| Formula | Symmetry | Case | Functional | Remark | Result |
|---|---|---|---|---|---|
| Y3Pd2Au | P21/m | - | DFT (r2SCAN) | - | EFG tensor eigenvalue V_zz for Au -18.3 ×10²¹ V/m²; η_Q(Au) 0.68; Au quadrupolar coupling magnitude 243 MHz; highest zero-field quadrupole resonance frequency of the Au nuclei 130 MHz |
| C12H18MoS6 | P-1 | - | r2SCAN+rVV10 shifted to the HSE06 gap | - | α at 589 nm (direct transitions only) 32 per μm |
| Cu2FeSn3S8 | R-3m | - | DFT (r2SCAN) | - | EFG tensor eigenvalue V_zz for Sn 5.29 ×10²¹ V/m²; η_Q(Sn) 0.20 |
| La5Au2Si2 | Cmce | Au-197 Moessbauer spectrometry | DFT (r2SCAN) | - | ΔE_Q(Au) 0.61 mm/s; EFG tensor eigenvalue V_zz for Au 5.60 ×10²¹ V/m²; η_Q(Au) 0.35 |
| Cr2RhIr | Pmm2 | 193Ir Mössbauer spectrum | DFT (r2SCAN) | - | ΔE_Q(Ir) -1.89 mm/s; EFG tensor eigenvalue V_zz for Ir -12.3 ×10²¹ V/m²; η_Q(Ir) 0.09 |
| ZnMn2GaO6 | P1 | - | r2SCAN+U | - | √⟨u_a²⟩ of Zn at 298 K 0.071 Å; RMS atomic displacement (Zn, b axis, 298 K) 0.068 Å; 298 K rms displacement ⟨u_c²⟩^(1/2) of zinc atoms 0.080 Å; √⟨u_a²⟩ of Mn at 298 K 0.056 Å; RMS atomic displacement (Mn, b axis, 298 K) 0.056 Å; 298 K rms displacement ⟨u_c²⟩^(1/2) of manganese atoms 0.056 Å |
| UVC2 | Pnma | - | DFT (r2SCAN) | - | lowest-energy plasmon 9.89 eV; bandwidth of hyperbolic dispersion 0.00 eV |
| Er3Al5O12 garnet | - | T/K = 300 | DFT (r2SCAN) | - | κ_L at 100 nm grain size 3.8 W/mK; isochoric heat capacity per unit volume 2.72 MJ/(m³ K); specific-heat-weighted anharmonic phonon linewidth in percent of frequency 1.4; cubic anharmonicity of the forces at classical thermal amplitudes as a percentage of the harmonic term 13 |
| Y3Mg3Ag2Au | P-62m | Au-197 Moessbauer spectrometry | DFT (r2SCAN) | - | ΔE_Q(Au) 0.28 mm/s; EFG tensor eigenvalue V_zz for Au 2.68 ×10²¹ V/m²; η_Q(Au) 0.00 |
| Ti2VAuN | P4/mmm | 197Au Mössbauer spectrum | DFT (r2SCAN) | - | ΔE_Q(Au) -0.16 mm/s; EFG tensor eigenvalue V_zz for Au -1.52 ×10²¹ V/m²; η_Q(Au) 0.00 |
| Sb(0001) on LaInO3(010) (orthorhombic perovskite structure) | - | - | r2SCAN+rVV10 with HSE06 band edges | - | electron barrier height 1.23 eV |
| Hf2Ir3Zn2 | C2/m | - | DFT (r2SCAN) | - | EFG tensor eigenvalue V_zz for Hf 20.3 ×10²¹ V/m²; η_Q(Hf) 0.04; Hf quadrupolar coupling magnitude 1652 MHz; highest zero-field quadrupole resonance frequency of the Hf nuclei 354 MHz |
| SrIrF5 | C2/c | Ir-193 Moessbauer spectrometry | DFT (r2SCAN) | - | ΔE_Q(Ir) -4.28 mm/s; EFG tensor eigenvalue V_zz for Ir -24.5 ×10²¹ V/m²; η_Q(Ir) 0.92 |
| YNb2Pd9 | P4/mmm | - | r2SCAN + SOC | - | MAE density 0.17 MJ/m³; MCA energy 0.10 meV per magnetic atom |
| WRhPdPt | P4mm | - | DFT (r2SCAN) | - | EFG tensor eigenvalue V_zz for Pt 3.33 ×10²¹ V/m²; η_Q(Pt) 0.00 |
| C15 YCo2 | - | - | DFT (r2SCAN) | - | maximum phonon wavenumber 248 cm-1 |
| C36H36N2Si2 | P-1 | - | r2SCAN+rVV10 | - | average net Bader charge per H atom 0.04 e |
| CoSe | Pmmn | - | DFT (r2SCAN) | - | asymptotic Curie temperature -236 K |
| Nb2MoIr | P4/mmm | - | DFT (r2SCAN) | - | EFG tensor eigenvalue V_zz for Ir 20.3 ×10²¹ V/m²; η_Q(Ir) 0.00; Ir quadrupolar coupling magnitude 401 MHz; highest zero-field quadrupole resonance frequency of the Ir nuclei 200 MHz |
| theta-Al2O3 | - | Si_Al-v_O associate | DFT (r2SCAN) | - | (1+/0) level relative to the valence band maximum 4.59 eV; acceptor ionization energy (0/1-) 5.29 eV |
| HfS2 on BiTeCl | - | - | HSE06 with a spin-orbit shift | - | calculated band gap E_g of BiTeCl 1.337 eV; calculated band gap E_g of HfS2 2.007 eV |
| CsLiOs2O8 | C2/m | - | DFT (r2SCAN) | - | EFG tensor eigenvalue V_zz for Os -9.80 ×10²¹ V/m²; η_Q(Os) 0.45; Os quadrupolar coupling magnitude 204 MHz; highest zero-field quadrupole resonance frequency of the Os nuclei 105 MHz |
| HoIr2 | Fd-3m | 193Ir Mössbauer spectrum | DFT (r2SCAN) | - | ΔE_Q(Ir) -3.43 mm/s; EFG tensor eigenvalue V_zz for Ir -22.2 ×10²¹ V/m²; η_Q(Ir) 0.00 |
| tetragonal AlInAs2 (001) [zincblende (100)] grown on cubic PbS (100) | - | - | r2SCAN+rVV10 with HSE06 band edges | this method missed its lab check | valence band offset ΔE_v (positive if lower in PbS) -0.12 eV; conduction band offset ΔE_c (positive if lower in PbS) 0.98 eV |